crystal; space group; system; method; remark; result; observed
ordered Zn0.5Hg0.5Se; P-4m2; -; PET-OMAD-S (machine-learned potential); -; lowest optical phonon at the zone centre (negative if imaginary) 34.47 cm⁻¹; -
RuSi; P63/mmc; started as NiAs type; SCAN; doubtful; mean Fermi velocity 2.351 10⁵ m/s; -
PbSn; R-3m; +3% biaxial strain in the (10-10) plane, other dimensions held; GGA-PBE; -; lowest optical phonon at the zone centre (negative if imaginary) 26.72 cm⁻¹; -
Sn2ZnGeO4; Cm; -2.4% equibiaxial strain in (100); MACE-MPA-0 (machine-learned potential); -; volume 16 Å³/atom; -
TiSrSi2; Pmc21; -; PET-OMAD-S (machine-learned potential); -; formation energy -0.4 eV/atom; -
MnCdAsCl; P3m1; constrained to the CdZnAsCl lattice; rVV10+U; -; largest spin moment on one atom 4.572 μB; -
spinel MgGa2O4; Fd-3m; +1% biaxial strain in the (001) plane; GGA-PBE; -; mean electron effective mass 0.28 m_e; -
rock-salt ScN; Fm-3m; +3% equibiaxial strain in (001); DFT-LDA; -; lowest optical phonon at the zone centre (negative if imaginary) 210.5 cm⁻¹; -
Sc2Se2Te; R3m; -1% equibiaxial strain in (0001); PBE+D3(BJ); -; "lattice constant a 3.841 Å; lattice constant c 28.53 Å; density 5.130 g/cm³; mean distance to the nearest neighbour 2.720 Å; shortest distance from Te to its first shell of neighbours 2.794 Å; longest distance from Te to its first shell of neighbours 2.794 Å"; -
anti-CdCl2-type Cs2O; R-3m; -3.6% biaxial strain in the (0001) plane, other dimensions held; GGA-PBEsol; -; "hole mass (harmonic mean over directions) 1.872 m_e; mean in-plane stress, positive in tension -1.345 GPa"; -
Mo2GaC MAX phase; P63/mmc; -2.4% biaxial strain in the (11-20) plane; GGA-PBEsol; -; volume 13 Å³/atom; -
VZrF6; Fm-3m; -; r2SCAN meta-GGA; -; "shear modulus (Hill average) 34.72 GPa; Young's modulus (Hill average) 91.74 GPa; elastic constant C11 224.4 GPa; elastic constant C12 16.01 GPa; elastic constant C44 12.98 GPa; largest spin moment on one atom 2.654 μB"; -
NbTaHf2C4; C2/m; -; GGA-PBE; -; volume 12 Å³/atom; -
NbAlSr2O6; P4/mmm; -1.6% equibiaxial strain in (001); CHGNet 0.3.0+D3(BJ) (machine-learned potential); -; volume 12 Å³/atom; -
Cd3MgS2Se2; Cm; -; GGA-PBEsol; -; "lattice constant a 13.88 Å; lattice constant b 4.192 Å; lattice constant c 7.236 Å; density 4.677 g/cm³; mean distance to the nearest neighbour 2.515 Å; β of the conventional cell 100.1 °"; -
rock-salt RbCl; -; +3% equibiaxial strain in (001); GW (G₀W₀@PBE); -; theoretical band gap 7.6 eV; unstrained RbCl (NaCl type, Fm-3m): band gap = 8.2 eV